Computed values

Task: estimate the r²SCAN result for Ba2BeN2 (C2/m).
Answer: volume per atom 19.8 A^3/atom

Task: estimate the r²SCAN result for the (001) surface of LiCu2SbS4 (I-42m).
Answer: valence band maximum below the vacuum level 5.27 eV